{"formula": "hcp Al", "sg": "P63/mmc", "case": "(10-10) surface, 4.9 Å film", "xc": "PET-MAD-S 1.6 (machine-learned potential)", "specific surface energy [J m⁻²]": 0.8, "measured": "Al (fcc, Fm-3m): mean surface energy = 1.14 J/m²"}
{"formula": "W3MoSe4Te4", "sg": "Pm", "case": "V_Te^× defect (site 1 of 4), 24-atom supercell, referenced to the pure elements", "xc": "r2SCAN+rVV10", "formation energy [eV]": 2.9}
{"formula": "Ni3Sn4(001)", "sg": "C2/m", "case": "15.0 Å slab", "xc": "DFT-r2SCAN", "average nearest-neighbor distance ⟨dNN⟩ [Å]": 2.560, "film thickness measured between the outermost atomic centers [Å]": 13.19, "shortest interatomic distance [Å]": 2.462}
{"formula": "TaWSSe3", "sg": "P3m1", "case": "O_i^× defect, 24-atom supercell, referenced to the pure elements", "xc": "DFT-PBE", "remark": "doubtful: it includes the strain energy of another functional's geometry", "formation energy [eV]": -1.0}
{"formula": "Ti3Mo3C2N4", "sg": "P3m1", "case": "O_N defect (site 1 of 4), 8.33% O doping", "xc": "DFT-r2SCAN", "unit cell dimension a [Å]": 2.928, "unit cell dimension c [Å]": 16.34, "mean distance between the dopant and its 6 nearest neighbours [Å]": 2.180, "relative change in volume per atom [%]": 0.019}
{"formula": "insizwaite (PtBi2)", "case": "(001) surface plane, 10.1 Å slab", "xc": "DFT-PBE", "remark": "doubtful: it includes the strain energy of another functional's geometry", "specific surface energy [J m⁻²]": 0.6}
{"formula": "Nb2CN", "sg": "P-3m1", "case": "C_N^× defect, 36-atom supercell, referenced to the pure elements", "xc": "DFT-PBEsol", "formation energy [eV]": 1.8}
{"formula": "ordered Zr0.5Ti0.5N", "sg": "P2/m", "case": "O_N defect (next to 2 Ti and 4 Zr), 1 out of 16", "xc": "DFT-r2SCAN", "remark": "doubtful: it includes the strain energy of another functional's geometry", "ΔE_sub [eV]": -1.6}
{"formula": "ordered Ga0.75Al0.25N", "sg": "Cm", "xc": "MACE-MPA-0+D3(BJ) (machine-learned potential)", "mean atomic volume [A^3/atom]": 11}
{"formula": "gamma-MoNi3", "xc": "DFT (LDA)", "formation energy from the elements [eV per atom]": -0.1}
{"formula": "hexagonal HfB2", "case": "H_i^× defect, 24-atom host supercell", "xc": "DFT-PBEsol", "maximum displacement of a host atom from its unrelaxed position [Å]": 0.048}
{"formula": "NbSiAs(100)", "sg": "P4/nmm", "case": "8.8 Å slab", "xc": "DFT (LDA)", "remark": "doubtful: it includes the strain energy of another functional's geometry", "specific surface energy [J m⁻²]": 2.2}